DFT results

Crystal & Symmetry & Functional & Result \\
\hline
YPt2Li & I4/mmm & PET-OMAD-S (machine-learned potential) & lowest optical phonon at the zone centre (negative if imaginary) 109.9 cm⁻¹ \\
GaNbO4 (gallium niobate) & P2/c & r2SCAN meta-GGA & lowest optical phonon at the zone centre (negative if imaginary) 138.3 cm⁻¹; mean electronic relative permittivity 5.025; long-wavelength refractive index (mean over directions) 2.242 \\
Au3Tl2InO6 & C2/m & GGA-PBEsol & lowest optical phonon at the zone centre (negative if imaginary) 29.38 cm⁻¹ \\
VSCl & C2/m & rVV10 & lowest optical phonon at the zone centre (negative if imaginary) 125.5 cm⁻¹ \\